Q: What does PBEsol ΔSCF on r²SCAN+rVV10 geometries give for a surface Zr atom (bonded to H and 6 O; 1.2 Å below the adsorbate-free surface's top heavy atom) beside intact adsorbed Si2H6 on hydroxylated (-111) face of monoclinic-phase ZrO2 bearing 4.5 bridging OH groups per square nanometer (areal coverage of 0.75 per square nanometer) (remark: its lab check passed, but had no case like this; a bond of the surface opens; less sure for a transition metal in a compound)?
A: The core-level Zr 3d5/2 binding-energy shift (relative to the substrate's own line) is 0.02 eV.